| crystal | space group | case | theory | remark | result |
|---|---|---|---|---|---|
| M-YTaO4 | C2/c | (110) surface, 14.2 Å film | OFR2 | - | electron affinity 1.15 eV |
| Ga3Al2P2As3 | C2 | - | PET-OMat-S+D3(BJ) (machine-learned potential) | - | heat of formation -0.39 eV atom⁻¹ |
| AlFeSi | I4mm | neutral Fe-on-Al antisite (FeAl), 27 atoms per supercell | r²SCAN | - | density of states within about 0.4 eV of the Fermi energy 0.203 states/eV per atom; spin polarization ratio near the Fermi energy 12.76 %; total spin moment m$_s$ of the cell 10.02 μ_B; maximum spin magnetic moment on a single atom 2.273 μ_B |
| TaVMo8Si6 | C2 | neutral Si vacancy (next to 8 Mo and 2 Si), 32-atom cell | HISS | - | density of states within about 0.4 eV of the Fermi energy 0.462 states/eV per atom |
| Pd6Al | R-3 | - | SevenNet-0 (machine-learned potential) | - | heat of formation -0.38 eV atom⁻¹ |
| BiCo$_2$O$_6$ | P$\bar{3}$1m | - | HSE | - | density of states within about 0.2 eV of the Fermi energy 0.226 states/eV per atom; spin polarization ratio near the Fermi energy -93.24 %; maximum spin magnetic moment on a single atom 0.308 μ_B |
| Ca2BiF | P21/c | (001) surface, 10.3 Å film | r²SCAN | - | electron affinity 2.31 eV |
| AgGa$_2$InS$_4$ | I4/m | - | r²SCAN | - | cell volume per atom 22.2 Å3/atom |
| C$_4$Ti$_7$Zr | Pm | neutral Ti vacancy (VTi) (site 3 of 5), 36 atoms per supercell | r²SCAN | - | avg. 1NN radial relaxation around the defect (+ outward, − inward) 0.132 angstrom; maximum host-atom displacement Δr$_{max}$ 0.201 angstrom |
| Ag$_2$GaInY$_4$(11$\bar{2}$0) | R$\bar{3}$m | 12.8 Å thick | BEEF-vdW | - | density of states within about 0.2 eV of the Fermi energy 0.878 states/eV per atom |
| ThCr2Si2-type Fe2HoSi2 | - | - | HSE | - | density of states within about 0.2 eV of the Fermi energy 0.225 states/eV per atom; spin polarization ratio near the Fermi energy -2.51 %; maximum spin magnetic moment on a single atom 4.003 μ_B |
| Cs$_2$F$_5$Mn | P4/mmm | - | r²SCAN | not the ground state | calculated largest eigenvalue gap in the neighborhood of the Fermi level 1.261 eV |